According to TM, P substituting for Te (site 7 of 8) in Hg10SSeTe8 in P1 (1 in 16) (remark: doubtful: it includes the strain energy of another functional's geometry) has a substitution energy of 0.9 eV.
At the r²SCAN level, a W$_{\mathrm{Sn}}$ center in cubic SnTe (site fraction 1/16) (remark: doubtful) shows a substitution energy of 3.4 eV.